## ordered RbKCdSn$_{0.5}$Si$_{0.5}$ (space group Amm2)
SOGGA results
θ$_D$ from the mean sound velocity: 151.7 K

## ZnCaSiGeN$_4$ (space group I$\bar{4}$)
MACE-MPA-0 (machine-learned potential) results
θ$_D$ from the mean sound velocity: 554.0 K

## Co$_2$Mn$_3$Te$_6$ (space group R$\bar{3}$)
PET-OMat-S (machine-learned potential) results
θ$_D$ from the mean sound velocity: 235.0 K

## Y$_2$Sr$_2$O$_5$ (space group C2/m)
DFT-PBEsol results
θ$_D$ from the mean sound velocity: 427.4 K

## GaCu$_2$Pt$_5$ (space group Pbam)
DFT-PBEsol results
θ$_D$ from the mean sound velocity: 278.9 K

## Rb2SrZn2Se4 (space group C2/m)
MACE-MPA-0 (machine-learned potential) results
θ$_D$ from the mean sound velocity: 175.5 K

## ZnRhSr (space group Pnma)
DFT-PBEsol results
θ$_D$ from the mean sound velocity: 249.6 K

## Ag$_2$Se$_2$S (space group C2/m)
PET-OMat-S (machine-learned potential) results
θ$_D$ from the mean sound velocity: 134.5 K

## InCu$_3$Ag (space group P$\bar{1}$)
DFT-PBEsol results
θ$_D$ from the mean sound velocity: 262.5 K

## AlGaSe4Sr (space group No. 125)
DFT-PBEsol results
θ$_D$ from the mean sound velocity: 236.9 K

## Ti6RuCu5 (space group Cmm2)
DFT-PBEsol results
θ$_D$ from the mean sound velocity: 415.7 K

## PdLa$_2$Ge$_2$ (space group C2/m)
DFT-PBEsol results
θ$_D$ from the mean sound velocity: 218.6 K

## HgAg$_2$SeI$_2$ (space group Cmc2$_1$)
DFT (r2SCAN) results
θ$_D$ from the mean sound velocity: 100.7 K

## CrCa$_2$SbO$_6$ (space group P2$_1$/c)
DFT-PBEsol results
θ$_D$ from the mean sound velocity: 622.4 K

## BaSr3Sb2O (space group I4mm)
DFT-PBEsol results
θ$_D$ from the mean sound velocity: 237.9 K

## K$_4$Ag$_2$SbBi (space group Amm2)
DFT (r2SCAN) results
θ$_D$ from the mean sound velocity: 151.6 K